amorphous HfO2 with 6.7 OH per nm², reaction O-[C3H9Si]* + Y(MeCp)3 → O-Y(MeCp)2* + [C3H9Si]MeCp (Y(MeCp)3 = tris(methylcyclopentadienyl)yttrium) at a full inhibitor layer of (dimethylamino)trimethylsilane (bound by SiMe3(NMe2) + H* → SiC3H9* + C2H7N; 2.5 per nm²), less one molecule per cell,, 1.19 nm² cell
functional: HSE06-D3(BJ)//r²SCAN+rVV10
remark: not checked against measurements; a higher saddle may lie on the way; a spectator ligand has slipped on or left its metal; one patch of a glass that a learned potential made
energy of the transition state with respect to the separated reactants: 2.48 eV
barrier height measured from the adsorbed state: 3.73 eV

clean copper (111) surface, reaction [C4H3S]* + HfCp(NMe2)3 → NMe2* + [C4H3S]Hf(C5H5)(NMe2)2* (HfCp(NMe2)3 = (cyclopentadienyl)tris(dimethylamido)hafnium) at a full inhibitor layer of thiophene (bound by thiophene → C4H3S* + ½ H2; 4.7 per nm²), less one molecule per cell,, 1.48 nm² surface unit cell
functional: optB88-vdW//r²SCAN+rVV10
remark: not checked against measurements; from a constrained structure, not a true saddle
energy of the transition state with respect to the separated reactants: 1.68 eV
barrier height measured from the adsorbed state: 2.59 eV

clean ruthenium (0001) surface, reaction HfCp2Me2 → C12H15Hf* + H* (by C-H scission; HfCp2Me2 = bis(cyclopentadienyl)dimethylhafnium) at a full inhibitor layer of trimethoxy(propyl)silane (bound by Si(nPr)(OMe)3 → SiC6H15O3* + ½ H2; 1.9 per nm²), less one molecule per cell,, 1.57 nm² surface unit cell
functional: rev-vdW-DF2//r²SCAN+rVV10
remark: not checked against measurements
energy of the transition state with respect to the separated reactants: -0.85 eV
barrier height measured from the adsorbed state: 0.49 eV
change in transition-state energy on inhibition, inhibited minus uninhibited, most favourable site on each surface: 0.18 eV
reaction energy to the adsorbed products, relative to the separated reactants: -1.65 eV

clean TiN(100) surface, reaction [C5H7O2]* + Ru(cymene)(chd) → [C5H7O2]Ru(cymene)* + chd (Ru(cymene)(chd) = (1,3-cyclohexadiene)(p-cymene)ruthenium) at a full inhibitor layer of acetylacetone (enol) (bound by Hacac → C5H7O2* + ½ H2; 3.4 per nm²), less one molecule per cell,, 1.78 nm² surface unit cell
functional: optB88-vdW//r²SCAN+rVV10
remark: not checked against measurements; a higher saddle may lie on the way; from a constrained structure, not a true saddle
energy of the transition state with respect to the separated reactants: 1.96 eV

clean tungsten (110) surface, reaction [C4H9S]* + Hf(OiPr)4 → OiPr* + [C4H9S]Hf(OiPr)3 (Hf(OiPr)4 = tetraisopropoxohafnium) at a full inhibitor layer of butanethiol (bound by BuSH → C4H9S* + ½ H2; 6.1 per nm²), less one molecule per cell,, 1.48 nm² surface unit cell
functional: optB88-vdW//r²SCAN+rVV10
remark: not checked against measurements; from a constrained structure, not a true saddle; the reference layer relaxed to a lower form
energy of the transition state with respect to the separated reactants: 5.59 eV
barrier height measured from the adsorbed state: 6.64 eV

amorphous Al2O3 with 7.2 OH per nm², reaction GaCl3 → GaCl2* + Cl* at a full inhibitor layer of aniline (bound by aniline + OH* → C6H6N* + H2O; 4.5 per nm²), 1.11 nm² cell
functional: rev-vdW-DF2//r²SCAN+rVV10
remark: not checked against measurements; one patch of a glass that a learned potential made; the slab has a lower form
energy of the transition state with respect to the separated reactants: 0.63 eV
barrier height measured from the adsorbed state: 1.12 eV
change in transition-state energy on inhibition, inhibited minus uninhibited, most favourable site on each surface: 2.11 eV

bare NiSi(010), in the setting Pnma, whose b is the shortest axis, reaction Hf(NMe2)4 → Hf(NMe2)3* + NMe2* (Hf(NMe2)4 = tetrakis(dimethylamido)hafnium) at a full inhibitor layer of butanethiol (bound by BuSH → C4H9S* + H*; 4.4 per nm²), less one molecule per cell,, 1.13 nm² cell
functional: rev-vdW-DF2//r²SCAN+rVV10
remark: not checked against measurements; from a constrained structure, not a true saddle; the reference layer relaxed to a lower form; the slab has a lower form
energy of the transition state with respect to the separated reactants: 3.15 eV
change in transition-state energy on inhibition, inhibited minus uninhibited, most favourable site on each surface: 5.18 eV

amorphous SiO$_{2}$ surface bearing 4.1 OH groups per nm², reaction Ru(tmm)(CO)3 → Ru(tmm)(CO)2* + CO (Ru(tmm)(CO)3 = tricarbonyl(trimethylenemethane)ruthenium) at a full inhibitor layer of (dimethylamino)dimethyl(octyl)silane (bound by SiMe2(nOct)(NMe2) + H* → SiC10H23* + C2H7N; 2.8 per nm²), 1.45 nm² surface unit cell
functional: ωB97M-V//r²SCAN+rVV10
remark: not checked against measurements; from a constrained structure, not a true saddle; one patch of a glass that a learned potential made; the slab has a lower form
energy of the transition state with respect to the separated reactants: 3.03 eV
barrier height measured from the adsorbed state: 3.90 eV
change in transition-state energy on inhibition, inhibited minus uninhibited, most favourable site on each surface: 2.19 eV